DFT results

## bare Pt(111) vs. amorphous Si3N4 (4.3 nm⁻² NH2, 4.3 nm⁻² NH), initial uptake of tris(acetylacetonato)ruthenium with no inhibitor, precursor partial pressure 10 Pa
transition-state theory on rev-vdW-DF2//r²SCAN+rVV10 (no better than guessing on published processes) results
remark: this method missed its lab check on sticking probabilities; first steps on ideal surfaces, not a film's selectivity; one patch of a glass that a learned potential made; the slab has a lower form; this approach missed its lab check on selectivity; uptake on Pt(111) may be too high
log10 uptake rate on Pt(111) minus log10 uptake rate on Si3N4 at 150 °C: 16.0
log10 uptake rate on Pt(111) minus log10 uptake rate on Si3N4 at 250 °C: 14.3
log10 uptake rate on Pt(111) minus log10 uptake rate on Si3N4 at 350 °C: 12.4